Q: What does PBEsol give for Ba₃Y₂O₆ in I4/mmm?
A: The volume is 18.3 Å³/atom.

Q: What does PBEsol give for a (001) slab of Co₈Cu in I4/mmm (thickness t = 3.5 Å)?
A: The work function is 4.81 eV.

Task: estimate the PBEsol result for a neutral As vacancy in La6P3As2Bi in P-1 (36-atom cell, from the pure elements).
Answer: defect formation energy 2.75 eV

Task: estimate the PBEsol+D3(BJ)+SOC result for a (001) slab of Sc₂Pd₂Ga in Immm (thickness t = 11.5 Å).
Answer: work function 2.82 eV

Task: estimate the r2SCAN result for Ti5Mo2C7 in R-3m.
Answer: density of states within about 0.4 eV of the Fermi level 0.265 states/eV per atom

Task: estimate the HSEsol result for the Al(Ge) defect (4-fold site) in SrAu₂Ge₂ in Cmme (1 out of 12).
Answer: density of states within about 0.4 eV of the Fermi level 0.339 states/eV per atom

Q: What does r2SCAN+SOC give for the La(Rh)⁰ defect in La₂Rh₃Ge in R3̄m (24-atom supercell)?
A: The density of states within about 0.4 eV of the Fermi level is 0.547 states/eV per atom.

Q: What does PBEsol give for a (11-20) film of Ga3AlPSb3 (about 8 Å thick (on the ordered crystal's own axes))?
A: The ionization energy is 4.91 eV.